Calculated properties

## intermediate in the aqueous cleavage of the Si-N bond of Si(OSiH3)3-NHSiH3 (a cluster model of silicon oxynitride) by HF with H3PO4, 3 further explicit waters, etchant at 1 mol/L, its parts already together, associative path; at this point: adduct
ωB97M-V/SMD//B3LYP-D4 results
Wiberg bond order between the central Si and the leaving N: 0.44
net atomic charge of the silicon centre from intrinsic atomic orbitals: 1.88 e
IAO-derived partial atomic charge on the N being displaced: -0.93 e
new-bond Si–F Wiberg index: 0.47

## clean Pt(111), surface Pt atom (bonded to 9 Pt, and to Cl of the adsorbate; 0.1 Å above the adsorbate-free surface's top heavy atom) beside intact adsorbed SiMe3Cl, coverage 0.94 per nm²
r2SCAN ΔSCF on r2SCAN+rVV10 geometries results
remark: its lab check passed, but had no case like this; at best metastable, as a reacted form is lower
Pt 4f7/2 BE (vs. E_F, one-point calibration to experiment): 70.86 eV
platinum 4f7/2 core-electron binding energy shift (ΔCEBE) from the same level in the substrate: -0.20 eV
initial-state term of ΔE_B(Pt 4f7/2) relative to the substrate line: -0.25 eV
ΔBE_final(Pt 4f7/2) vs. substrate peak: 0.05 eV

## film of SiO₂ on (110) Si₀.₇₅Ge₀.₂₅ fully strained to Si, Si atom (bonded to 1 F at 1.60 Å and 3 Si at 2.34 to 2.36 Å; bonded to the added F; 0.8 Å into the Si0.75Ge0.25 from the interface) at a Si dangling bond (backed by three Si, a centre of the Pb family) with added F (charge 0; 0.1 Å into the Si0.75Ge0.25 from the interface) in a stack
PBEsol ΔSCF on HSE06 geometries results
remark: atoms' shifts narrowly missed their lab check; one small model of the interface; the frozen core made Si's shifts 12% too large in test molecules
shift in the silicon 2p core-electron binding energy from its mean inside the pristine Si₀.₇₅Ge₀.₂₅: 0.72 eV
Si 2p core-level shift in the initial-state approximation, relative to the average for atoms inside the Si₀.₇₅Ge₀.₂₅ in the absence of the defect: 0.28 eV
final-state contribution to the Si 2p binding-energy shift relative to the mean line inside defect-free Si₀.₇₅Ge₀.₂₅: 0.44 eV

## clean α-Al₂O₃(1-102) slab, O atom (bonded to H and C, and to Al of the surface; donating an H bond to O) of intact adsorbed MeOH, coverage 0.82 per nm²
r2SCAN ΔSCF on r2SCAN+rVV10 geometries results
remark: not checked against measurements
O 1s CLS (ref. O bonded to H and C in MeOH gas): -0.41 eV
initial-state part of the O 1s shift (relative to O bonded to H and C in gaseous MeOH): 1.36 eV
final-state (screening) part of the O 1s shift (relative to O bonded to H and C in gaseous MeOH): -1.77 eV

## Ga vacancy near the pseudomorphic In₀.₅Ga₀.₅As/InP(001) interface, 2.3 Å into the In0.5Ga0.5As from interface 1, at a site bonded to 4 As
TASK results
remark: one site in one model; shallow levels aren't counted; the defect moves or rebonds away from this site
equilibrium charge state with E_F = E_VBM of In₀.₅Ga₀.₅As: 1 e
stable charge state for the Fermi level at the In₀.₅Ga₀.₅As conduction band minimum: -3 e

## reaction AlH₃(N(CH₃)₃)* → AlH₂(N(CH₃)₃)* + H* on Mo(110) precovered with 8.0 Cl per nm², 1.12 nm² cell
harmonic transition-state theory on RPBE//rev-vdW-DF2 results
remark: the barrier may be too high, as the path starts above the reactants' lowest state; the saddle has no imaginary mode on a rigid slab; the layer rearranges into a higher form than its reference, and a lower one may exist; may be too fast, as any rise to the separated fragments isn't counted
log10 of the reactive uptake coefficient at 300 °C, excluding site blocking by the layer: -7.3

## polar o-Hf₀.₅Zr₀.₅O₂ with 12.5% of the cations replaced by Ce, (111) film at +2% biaxial strain, one quasi-random Hf14Zr14Ce4O64 cell, lowest unconstrained path found for polarization reversal in 32 formula units
DFT (r2SCAN) results
remark: not checked against measurements
polarization switching barrier: 17.4 meV per formula unit

## a-Ga-Zn-O (cation ratio Ga:Zn = 1:2), O atom (bonded to 4 Zn; 2.47 Å from the defect) at an O vacancy holding two H (charge 0; as two H on metals; the missing O was bonded to 1 Ga and 3 Zn; nearest metals Zn at 2.0 Å, Ga at 2.2 Å, Zn at 2.3 Å, Zn at 2.3 Å and Ga at 3.3 Å)
LAK on r2SCAN geometries results
remark: such values missed their lab check; a learned potential made the glass
NQCC C_Q for ¹⁷O: -1.46 MHz